{"formula": "orthorhombic Mo2CoB2", "sg": "Immm", "case": "+0.5% (001) biaxial strain", "xc": "PET-OMAD-S (machine-learned potential)", "ΔE vs. the undeformed cell [meV atom⁻¹]": 0.809, "half-trace of the in-plane stress tensor (compression negative) [GPa]": 2.571}
{"formula": "GaAl3As2Sb2", "sg": "P3m1", "case": "+2.25% shear strain between [0001] and [11-20]", "xc": "MS1", "remark": "doubtful: the cell may not be fully relaxed", "ΔE vs. the undeformed cell [meV atom⁻¹]": 1.946, "shear component of the stress tensor [GPa]": 0.606}
{"formula": "hexagonal LaFBr2", "sg": "P6_3/mmc", "case": "under uniaxial strain of +1.5% in the [11-20] direction, other dimensions fixed", "xc": "PBEsol+D3(BJ)", "remark": "doubtful: it relaxed to a cell whose proportions differ from the given one's by over 8%", "ΔE vs. the undeformed cell [meV atom⁻¹]": 1.796, "uniaxial stress (tension positive) [GPa]": 1.490}
{"formula": "rhombohedral Mg2Pb2SnS5", "sg": "R3m", "case": "under uniaxial strain of +2.4% in the [0001] direction, other dimensions fixed", "xc": "vdW-DF-C09", "ΔE vs. the undeformed cell [meV atom⁻¹]": 4.125, "uniaxial stress (tension positive) [GPa]": 2.453}